Simulation summary

Formula  Symmetry  Case  Method  Remark  Result
monoclinic ZrO2  -  Cr_Zr defect, charge 0, spin 1, about C1 symmetry, nucleus: O with 1 Cr at 2.02 Å and 3 Zr at 2.19 to 2.30 Å, 2.02 Å from the atom with the most spin  r²SCAN on HSE06 geometries  -  electric quadrupole interaction constant eQV_zz/h of O-17 -2.15 MHz; net spin within the atom's Voronoi cell -0.013 electrons
corundum (Al2O3)  -  Pt_i defect, charge -1, spin 1/2, about C1 symmetry, nucleus: O with 3 Al at 1.81 to 1.94 Å and 1 Pt at 2.23 Å, 2.23 Å from the atom with the most spin  r²SCAN on HSE06 geometries  this charge is never the stable one  electric quadrupole interaction constant eQV_zz/h of O-17 2.20 MHz; net spin within the atom's Voronoi cell 0.142 electrons
zircon (ZrSiO4)  -  F_O–V_O pair, charge -2, spin 1/2, about Cs symmetry, nucleus: O with 1 Si at 1.62 Å and 2 Zr at 2.13 to 2.26 Å, 3.88 Å from the atom with the most spin, mean of 2 alike  DD-PBE0 on HSE06 geometries  the sign means little, as η is near 1  electric quadrupole interaction constant eQV_zz/h of O-17 -2.56 MHz
hafnium oxide HfO2  Pca21, No. 29  Al_Hf–Al_Hf pair, charge -1, spin 1/2, about C1 symmetry, nucleus: O with 1 Al at 1.87 Å and 2 Hf at 2.15 to 2.26 Å, 2.85 Å from the atom with the most spin  r²SCAN on HSE06 geometries  this charge is never the stable one; the electron may be partly the host's own  electric quadrupole interaction constant eQV_zz/h of O-17 2.46 MHz; net spin within the atom's Voronoi cell 0.040 electrons
HfZrO4  Pc  Cr on Hf's site, polar orthorhombic phase, Hf and Zr in alternate (001) planes, charge +1, spin 1/2, about C1 symmetry, nucleus: O with 1 Cr at 1.86 Å and 2 Zr at 2.10 to 2.21 Å, 1.86 Å from the atom with the most spin  r²SCAN on HSE06 geometries  may be spin-contaminated  electric quadrupole interaction constant eQV_zz/h of O-17 -4.58 MHz; net spin within the atom's Voronoi cell 0.036 electrons
rock-salt MgO  -  vanadium-on-Mg substitution, charge +2, spin 1/2, about D4h symmetry, nucleus: O with 1 V at 1.90 Å and 5 Mg at 2.16 to 2.37 Å, 1.9 Å from the atom with the most spin, mean of 2 alike  r²SCAN on HSE06 geometries  -  electric quadrupole interaction constant eQV_zz/h of O-17 -1.07 MHz; net spin within the atom's Voronoi cell -0.028 electrons